Task: estimate the r2SCAN meta-GGA result for BaPtSeO₆ (space group P312).
Answer: B/G ratio 2.51, longitudinal speed of sound 5.15 km s⁻¹, shear sound velocity 2.63 km s⁻¹, mean sound speed 2.94 km s⁻¹, Debye temperature 360 K and minimum lattice thermal conductivity κ_min 0.98 W/m·K